Simulation summary

With r²SCAN+rVV10, we obtain for a top Hf atom (originally bonded to 6 F; already out on the surface, 6.3 Å from its lattice site) carrying 2 OCH3 (the surface has 2 F fewer) on fluorinated monoclinic HfO$_2$(-111) surface at a F coverage of 18.3 nm⁻² (surface: rebuilt, cell area: 1.31 nm²) (remark: includes a rearrangement of the surface; the surface has many rebuilt forms, and lower ones may exist; the surface is metastable, as it has a lower form) a Bader charge of the Hf atom of 2.81 e, a net Bader charge of all ligands of -1.24 e, an outward movement of the Hf atom of -1.27 angstrom, a minimum Hf-surface bond length of 2.10 angstrom and a no. of Hf-surface bonds left of 2.